DFT results

With transition-state theory on optB88-vdW//r²SCAN+rVV10, we obtain for the reaction HfCl4 → HfCl4* (between the inhibitors) at a full inhibitor layer of (dimethylamino)trimethylsilane (bound by SiMe3(NMe2) → SiC5H14N* + ½ H2; 2.0 per nm²) on bare Co(0001) slab (in-plane cell area 1.47 nm², pressure of the gas 10 Pa) (remark: not checked against measurements; from a constrained structure, not a true saddle; the inhibitors move aside, over an unknown barrier; the top may be a constrained point on the way into the layer; with estimated vibrations) a base-10 logarithm of the unimolecular rate constant from the adsorbed state in s⁻¹ at 250 °C of 11.8.

With HSE06 on r²SCAN geometries, we obtain for an O atom (bonded to 1 In, 1 Ga and 1 Zn; 3.66 Å from the defect) at interstitial H (charge +1; as a hydroxyl; nearest metals Ga at 2.4 Å, Zn at 2.5 Å, Ga at 3.2 Å, In at 3.3 Å and In at 3.6 Å) in a-In–Ga–Zn–O with cation ratio In:Ga:Zn = 1:1:2 (remark: such values missed their lab check; a learned potential made the glass) a ¹⁷O QCC (C_Q) of 4.41 MHz.